Simulation summary

1. Ti3V5O16 (Cm): r2SCAN+U formation energy of a surface O vacancy 3.52 eV
2. NiTc2O8 (P-3c1): r2SCAN+U formation energy of a surface O vacancy 3.46 eV
3. BiScO4 (P2/c), element: O: r²SCAN formation energy of a surface O vacancy -0.07 eV
4. SnV2O7 (Pa-3): r²SCAN formation energy of a surface O vacancy 3.41 eV